Computed values

Calculations on LuTiB4 (P6/mmm) with DFT (r2SCAN) yield a D_calc of 7.58 g/cm3, an E_compound − E_competing phases of 15 meV/atom, an E_coh of 6.56 eV atom⁻¹ and an electronic DOS g(EF) of 0.22 per eV per atom.
Calculations on WTa2H3 (Cccm) with DFT (r2SCAN) yield a D_calc of 15.38 g/cm3, an E_compound − E_competing phases of 149 meV/atom, an E_coh of 5.15 eV atom⁻¹ and an electronic DOS g(EF) of 0.36 per eV per atom.
As measured, Y2CaSe4 (Yb3Se4 type) has a density of 4.47 g/cm³ (X-ray). With r2SCAN+rVV10, we obtain for Y2CaSe4 (Cmmm) a D_calc of 4.67 g/cm3 and an E_coh of 5.22 eV atom⁻¹.
Calculations on Ti20Al12N13 (P3m1) with DFT (r2SCAN) yield a D_calc of 4.25 g/cm3, an E_compound − E_competing phases of 39 meV/atom, an E_coh of 5.75 eV atom⁻¹ and an electronic DOS g(EF) of 0.39 per eV per atom.
Experiment gives LiGe (I41/a) a density of 3.75 g/cm³. Calculations on LiGe (P4/mmm) with DFT (r2SCAN) yield a D_calc of 4.27 g/cm3, an E_compound − E_competing phases of 47 meV/atom, an E_coh of 2.98 eV atom⁻¹ and an electronic DOS g(EF) of 0.27 per eV per atom.
With r2SCAN+rVV10, we obtain for AuPtPdH (I4mm) a D_calc of 16.62 g/cm3, an E_compound − E_competing phases of 54 meV/atom, an E_coh of 4.20 eV atom⁻¹ and an electronic DOS g(EF) of 0.32 per eV per atom.
With DFT (PBEsol), we obtain for CuScH (P4/nmm) a D_calc of 5.18 g/cm3 and an electronic DOS g(EF) of 0.35 per eV per atom.
With DFT (r2SCAN), we obtain for Cd2LaLi (Fm-3m) a D_calc of 6.06 g/cm3, an E_compound − E_competing phases of 20 meV/atom, an E_coh of 2.22 eV atom⁻¹ and an electronic DOS g(EF) of 0.48 per eV per atom.
Calculations on AuSiAs (R3m) with r2SCAN+D4 yield a D_calc of 7.43 g/cm3.
Calculations on Al2Pd (Fm-3m) with DFT (PBE) yield a D_calc of 5.07 g/cm3, an E_compound − E_competing phases of 38 meV/atom, an E_coh of 4.13 eV atom⁻¹ and an electronic DOS g(EF) of 0.39 per eV per atom.
Calculations on Pd3Na8As (R-3m) with DFT (r2SCAN) yield a D_calc of 3.39 g/cm3, an E_compound − E_competing phases of 58 meV/atom, an E_coh of 2.18 eV atom⁻¹ and an electronic DOS g(EF) of 0.38 per eV per atom.
Calculations on Hf3BN (R-3m) with DFT (r2SCAN) yield a D_calc of 12.76 g/cm3, an E_coh of 7.13 eV atom⁻¹ and an electronic DOS g(EF) of 0.637 per eV per atom.
Calculations on TlCdSb (P4/nmm) with DFT (r2SCAN) yield a D_calc of 7.97 g/cm3, an E_compound − E_competing phases of 35 meV/atom, an E_coh of 1.99 eV atom⁻¹ and an electronic DOS g(EF) of 0.14 per eV per atom.
Calculations on La3InB (Pm-3m) with DFT (r2SCAN) yield a D_calc of 5.89 g/cm3, an E_compound − E_competing phases of 196 meV/atom, an E_coh of 4.35 eV atom⁻¹ and an electronic DOS g(EF) of 1.05 per eV per atom.
Calculations on YCu2Ge2 (I4/mmm) with DFT (r2SCAN) yield a D_calc of 7.19 g/cm3, an E_compound − E_competing phases of -46 meV/atom, an E_coh of 4.49 eV atom⁻¹ and an electronic DOS g(EF) of 0.22 per eV per atom.
When SrS (Fm-3m) is measured, the density is 3.7 g/cm³ (cubic, 288 K). Calculations on NaCl-type strontium monosulfide with DFT (r2SCAN) yield a D_calc of 3.60 g/cm3 and an E_compound − E_competing phases of -390 meV/atom.
Calculations on CsAlO2 (caesium aluminate) (Fd-3m) with DFT (r2SCAN) yield a D_calc of 4.74 g/cm3.
Calculations on In2ZrLi (Cmmm) with DFT (r2SCAN) yield a D_calc of 6.37 g/cm3, an E_coh of 3.39 eV atom⁻¹ and an electronic DOS g(EF) of 0.478 per eV per atom.
Calculations on FeCoO4 (Cmmm) with DFT (r2SCAN) yield a D_calc of 5.71 g/cm3, an E_coh of 4.70 eV atom⁻¹ and an electronic DOS g(EF) of 0.34 per eV per atom.
When ZrSiS (tetragonal, P4/nmm) is measured, the density is 4.96 g/cm³ (calculated from X-ray cell). Calculations on ZrSiS (R-3m) with DFT (r2SCAN) yield a D_calc of 4.00 g/cm3, an E_compound − E_competing phases of 223 meV/atom, an E_coh of 5.57 eV atom⁻¹ and an electronic DOS g(EF) of 0.36 per eV per atom.
Calculations on LuNa3F6 (Ia-3) with DFT (r2SCAN) yield a D_calc of 4.08 g/cm3, an E_compound − E_competing phases of 34 meV/atom and an E_coh of 4.80 eV atom⁻¹.
With r2SCAN+rVV10, we obtain for Ta2Se (P4/nmm) a D_calc of 12.94 g/cm3, an E_coh of 7.00 eV atom⁻¹ and an electronic DOS g(EF) of 0.621 per eV per atom.
With r2SCAN+rVV10, we obtain for NaLi4I5 (Cmc21) a D_calc of 3.36 g/cm3, an E_compound − E_competing phases of 25 meV/atom and an E_coh of 2.85 eV atom⁻¹.
With r2SCAN+U, we obtain for VLi5O2F4 (P31m) a D_calc of 3.32 g/cm3 and an E_compound − E_competing phases of 46 meV/atom.